Compound	Space group	Case	Theory	Remark	Result
Hf4Ti3N7	C2/m, monoclinic	+2% uniaxial strain along [010], other dimensions held	PBEsol	-	near-Fermi-level density of states (DOS, window half-width ≈ 0.4 eV) 0.383 states/eV per atom; E(ε) − E(0) 6.485 meV per atom; axial stress under uniaxial loading (tensile positive) 9.620 GPa
TaNbVN3	Pm, monoclinic	-1.2% biaxial strain in the (100) plane	PBE	-	near-Fermi-level density of states (DOS, window half-width ≈ 0.4 eV) 0.149 states/eV per atom; E(ε) − E(0) 6.988 meV per atom; mean biaxial stress (tension positive) -9.027 GPa
W3ZrSe8	Pmm2, orthorhombic	+1% uniaxial strain along [001]	r2SCAN+rVV10	-	near-Fermi-level density of states (DOS, window half-width ≈ 0.4 eV) 0.260 states/eV per atom
Ti6CN5	C2/m	+3% biaxial strain in the (001) plane	PBE	-	near-Fermi-level density of states (DOS, window half-width ≈ 0.4 eV) 0.418 states/eV per atom; E(ε) − E(0) 29.08 meV per atom; mean biaxial stress (tension positive) 15.34 GPa
Ga2AlB3Sb6	P3m1	-	PBE	-	near-Fermi-level density of states (DOS, window half-width ≈ 0.4 eV) 0.398 states/eV per atom
BaSr2Mn3O9	P-3m1, trigonal	-	LAK	not the ground state; doubtful	near-Fermi-level density of states (DOS, window half-width ≈ 0.4 eV) 0.125 states/eV per atom; spin polarization P close to the Fermi level 15.18 %
PdPt2Si3	P4mm, tetragonal	-	PBE	-	near-Fermi-level density of states (DOS, window half-width ≈ 0.4 eV) 0.183 states/eV per atom
ZrTaW2Si8	C222	-2% uniaxial strain along [100]	PBEsol	-	near-Fermi-level density of states (DOS, window half-width ≈ 0.4 eV) 0.368 states/eV per atom; E(ε) − E(0) 3.247 meV per atom; axial stress under uniaxial loading (tensile positive) -3.401 GPa